Calculated properties

1. Nb₆TaGe (space group R-3m): DFT-r2SCAN DOS at E_F 0.76 per eV per atom
2. Y8As3Te4Se (space group R-3m): r²SCAN+rVV10 DOS at E_F 0.33 per eV per atom
3. AlCo₂Y₆ (space group Immm): DFT-r2SCAN DOS at E_F 0.70 per eV per atom
4. Zn₂Au₃Ba₃ (space group Cmcm): DFT-r2SCAN DOS at E_F 0.67 per eV per atom